Computed values

Ruddlesden–Popper Na<sub>2</sub>La<sub>2</sub>Ti<sub>3</sub>O<sub>10</sub> | DFT (r2SCAN) | calculated band-gap energy: 2.6 eV [observed: band gap 3.5 eV (powder)]
HgAsP (space group R3, no. 146) | r2SCAN+rVV10 | calculated band-gap energy: 0.7 eV
LiReO<sub>2</sub>F<sub>4</sub> (space group P-42<sub>1</sub>m, no. 113) | hybrid DFT (HSE06) | calculated band-gap energy: 5.0 eV
Ca<sub>2</sub>FeC (space group Immm, no. 71) | r2SCAN+rVV10 | calculated band-gap energy: 0.0 eV